Calculated properties

* bare Ti(0001), ordered monolayer of the thiol C12H26S (R-SH → RS* + ½ H2, R = dodecyl), 5.39 molecules per nm², 2 per cell: optB88-vdW on rev-vdW-DF2 geometries (remark: not checked against measurements; r2SCAN+rVV10's magnetism here may be an artefact; noisy by about 0.05 eV) work function of the uncoated surface 4.58 eV
* SiH2OC(CF3)(CHC(CF3)(O)) adsorbed on the Rh(100) surface: RPBE//rev-vdW-DF2 (remark: the same calculation in rev-vdW-DF2 missed its lab check; some starts fell apart, so it may be short-lived) formation energy (against H2O(g), CH4(g), SiH4(g), HF(g) and H2(g)) 10.24 eV
* Al3Sc in Pm-3m, randomly placed Cl atoms on Al sites, 5.8 per 100 lattice sites, or 8% of the Al sites, atoms at rest, averaged over directions: LDA + Kubo-Greenwood on PBEsol geometries (remark: many defects may have changed form on relaxing) residual resistivity 98.9 μΩ cm, residual resistivity per defect concentration 17 μΩ cm per % of sites
* tantalum trisulphide (TaS3) in C2/m, No. 12, r2SCAN-optimized geometry with lattice parameters b < c < a: r2SCAN + Boltzmann transport with a constant mean free path (remark: this method missed its lab check; without dispersion, so weakly bound layers or chains may lie too far apart; the mean Hall coefficient's sign depends on the scattering that is assumed; may not be converged; the bands' parts of the mean Hall coefficient nearly cancel, so unequal scattering could change even its sign; so anisotropic that a polycrystal's value can lie far from the mean; numerically unsure, as it hardly conducts in one direction) ordinary weak-field Hall coefficient at 295 K (negative if electron-like) (averaged over directions) 3.36 ×10⁻¹⁰ m³/C
* TaCl5 at the clean hexagonal La2O3(0001) surface, intact molecule, surface coverage 0.83 nm^-2: HSE06-D3//r2SCAN+rVV10 (remark: not checked against measurements) adsorption energy (negative if bound) -3.92 eV
* dissociation of adsorbed Mo(CO)6 into adsorbed Mo(CO)5 and CO on the Si-terminated (112) surface of tetragonal MoSi2 carrying 19.4 Mo atoms per nm², in-plane cell area 1.65 nm²: harmonic transition-state theory on rev-vdW-DF2 (remark: this method missed its lab check on clean surfaces' barriers; an adsorbed state may be short-lived; only an estimate, as no saddle converged; may be too fast, as any rise to the separated fragments isn't counted) log10 of the forward rate constant in s⁻¹ (200 °C) 13.0, log10 of the forward rate constant in s⁻¹ (300 °C) 12.9, log10 of the forward rate constant in s⁻¹ (400 °C) 12.8
* the gas-phase dissociative electron attachment e⁻ + CoFCl(tmeda) → CoF(tmeda) + Cl⁻, tmeda: tetramethylethylenediamine: r2SCAN-D4//ωB97X-D3(BJ) (remark: not checked against measurements) thermochemical threshold energy at 0 K 0.86 eV
* vitreous GeSe2, reaction Ge-Se + H2S → Ge-SH + H-Se of one molecule with one Ge-Se bond, one site chosen for a low-lying TS, d(Ge–Se) = 2.44 Å, ∠Ge–Se–Ge = 94°, 2 Se on the attacked Ge, 2 Ge on the leaving Se: rev-vdW-DF2 on r2SCAN+rVV10 geometries (remark: not checked against measurements; a learned potential made the glass) energy of the molecule beside the bond before it reacts (relative to the free gas and the empty glass) -0.13 eV
* non-crystalline In-Ga oxide of metal composition In:Ga = 1:5, O atom (bonded to 3 Ga at 1.84 to 2.15 Å), defect-free quenched configuration #8: LAK on r2SCAN geometries (remark: such values missed their lab check; a learned potential made the glass) quadrupole coupling C_Q of ¹⁷O 4.67 MHz
* aqueous reaction of HBr with Ti(OH)3-NHTi(OH)3 (a model cluster for the oxidised surface of titanium nitride) that breaks the Ti–N bond, 3 extra explicit H2O, [preassociated etchant] = 1 M, via initial coordination of the entering group to the metal: ωB97M-V/C-PCM//B3LYP-D4 (remark: this method missed its lab check; includes the metal's uptake of water; the metal may hold too few waters; forms with a further bridge, which can be much lower, were left out) Gibbs energy of the reactant complex relative to the separated reactants (25 °C) -78.7 kJ/mol, Gibbs energy of the first transition state relative to the separated reactants (Ti-Br forms, 25 °C) -64.3 kJ/mol, Gibbs energy of the intermediate relative to the separated reactants (with the bond whole and a new group other than water on the metal, 25 °C) -78.7 kJ/mol, Gibbs energy of the product complex relative to the separated reactants (25 °C) -132.2 kJ/mol
* pristine (-111) facet of m-ZrO2, C atom (bonded to 2 C and F, and to Zr of the surface) of intact adsorbed hexafluorobutadiene, surface coverage 0.75 nm⁻²: PBEsol ΔSCF on r2SCAN+rVV10 geometries (remark: its lab check passed, but had no case like this; at best metastable, as a reacted form is lower) core-level C 1s binding energy (from the vacuum level of the adsorbate-free surface, calibrated to one measured line) 291.09 eV
* non-crystalline In-Zn oxide of metal composition In:Zn = 2:1, In atom (bonded to 6 O and 1 H; to 6 O without the defect; 2.06 Å from the defect) at an O vacancy with one H 2.7 Å away (charge -1; as H on metal; the missing O was bonded to 3 In and 1 Zn; the metals nearest to the vacant site are In at 1.5 Å, In at 2.1 Å, Zn at 2.2 Å, In at 2.4 Å and In at 3.7 Å): HSE06 on r2SCAN geometries (remark: such values missed their lab check, which had only other elements; a learned potential made the glass; it may ionize in a larger cell; metals trap two of the electrons, and in HSE06 such forms are almost never as stable as charge +1) quadrupole coupling C_Q of ¹¹⁵In -177 MHz
* the reaction CHCHCO* → C2H2* + CO* on Ir(100): RPBE//rev-vdW-DF2 activation barrier from the adsorbed reactant 0.05 eV
* bare Mo(110), band of the scissor of CH2 bonded to two Mo and O (one mode per cell) at the reacting site after the step OMe* → H2C=O* + H* (earlier: OMe is adsorbed alone), 1.1 nm² cell: rev-vdW-DF2 (remark: such values missed their lab check in r2SCAN+rVV10; the product may have lower forms) harmonic wavenumber 1365 cm-1
* Mn/1T-SnS2 monolayer (single adatom): PBEsol (remark: the same calculation in r2SCAN+rVV10 missed its lab check on barriers; a closer site of lower spin may have been missed) hopping diffusion barrier in the easiest direction 1.105 eV
* bixbyite diindium trioxide, Ge(In)–N(O), charge +3, C1 symmetry, local vibrational mode: the highest of 2, mainly a stretch of O-N: r2SCAN (remark: its lab check passed, but had no case like this) harmonic wavenumber 1084 cm-1, harmonic wavenumber (¹⁵N in place of ¹⁴N at the defect's N) 1066 cm-1, harmonic wavenumber (¹⁸O in place of ¹⁶O at an O 1.36 Å from the defect's N) 1055 cm-1
* β-Si3N4(0001) with surface densities of 6.0 nm⁻² for OH and 6.0 nm⁻² for NH, one impact of a neutral 50 eV Ar atom, along the surface normal, aiming point 0.1 Å from the uppermost Si atom, trajectory missing O 1.2 Å above the top by 0.96 Å and H 1.1 Å above the top by 1.84 Å, 0 K slab: r2SCAN molecular dynamics (remark: not checked against measurements; one trajectory, not a mean) number of the slab's bonds left broken (between the atoms that remain, after relaxing) 0.00, number of new bonds in the slab (between the atoms that remain, after relaxing) 0.00
* Ge(110), with one H on each top Ge atom, etch step (*Ge)(*GeH)2GeF + HF(g) + HF(g) → (*GeH)2GeF2 + *GeH + HF(g) (HF breaking the Ge-Ge back bond, with a second HF as the proton's relay), 1.36 nm² cell: rev-vdW-DF2//r2SCAN+rVV10 (remark: not checked against measurements) co-adsorption energy of both molecules before reaction (negative if bound) -0.87 eV, reaction energy (from the separated reactants to the separated products) 0.00 eV, reaction energy (from the separated reactants to the adsorbed products, before desorption) -0.38 eV, desorption energy of the gaseous product 0.37 eV
* α-cristobalite SiO2(101) with a single-silanol density of 4.9 nm⁻², band of the Hf-Cl stretch of Cl bonded to Hf (the higher in wavenumber of 2 such; one mode per cell) at the reacting site after the step O-HfCl3* + MeOH → O-HfCl2(OMe)* + HCl (earlier: HfCl4 binds at O-H and loses Cl as HCl), in-plane cell area of 1.6 nm²: r2SCAN+rVV10 (remark: the product may have lower forms) mean length of the stretching bonds 2.342 Å, Cartesian force constant between the bond's two atoms (along the bond) 13.1 eV/Å²
* titanium(III) nitride (TiN) in Fm-3m, No. 225, (100) cleavage through a layer of substitutional Hf on Ti sites, Hf sheet, 2.79 per nm² or 1 per 4 primitive cells of the plane, charge-balanced cell, cut between atomic planes 2.12 Å apart, Ti and N outermost on either side, Hf still inside the crystal prior to cleavage: r2SCAN Bader charge of Hf 2.12 e, shortest Hf-N distance 2.152 Å, expansion normal to the sheet 0.10 Å
* Sn-substituted perovskite SrZrO3 (6 Sn on Zr sites per 8 formula units), stress-free crystal modeled by one SQS with P21/m symmetry, pseudocubic lattice constants a ≤ b ≤ c: LDA (remark: not checked against measurements) lattice constant a 4.017 Å, lattice constant b 4.019 Å, lattice constant c 4.021 Å, volume per formula unit 64.90 Å³, mean bond angle at the anions that join octahedra 155.8 degrees, largest deviation of a cell angle from 90° 0.3 degrees
* Si(100)-(2×1), with one OH and one H on each dimer, and every OH on the same side of the row, C atom (in a molecule with no bond to the surface; bonded to H, C and N; C-C 1.37 Å, C-N 1.37 Å) of intact adsorbed imidazole, coverage 0.85 per nm²: HSE06 ΔSCF on r2SCAN+rVV10 geometries (remark: not checked against measurements; the surface is metastable, as it has a lower form) core-level C 1s binding-energy shift (relative to C bonded to H, C and N in gaseous imidazole, 1.37 and 1.37 Å from its heavy neighbours) -0.26 eV
* hexagonal gallium mononitride, Mg(Ga)–Mn(Ga), charge +1, spin 1, about Cs symmetry, nucleus: Ga with 4 N at 1.93 to 2.02 Å, 3.2 Å from the atom with the most spin, mean of 2 alike: HSE06 quadrupole coupling eQVzz/h of ⁶⁹Ga 27.0 MHz, field-gradient asymmetry η 0.20, net spin on the atom (in its Voronoi cell) 0.009 electrons, net s spin on the atom (in its PAW sphere) 0.003 electrons, net p spin on the atom (in its PAW sphere) 0.006 electrons
* single adsorbed nickel atom on (110)-oriented tantalum strained 1.5% in biaxial tension: r2SCAN+rVV10 distance to the nearest Ta atom (at its lowest site) 2.43 Å, height above the clean surface's outermost atom (at its lowest site) 1.70 Å, Bader charge (at its lowest site) -0.68 e, magnitude of its Hirshfeld spin moment (at its lowest site) 0.00 μB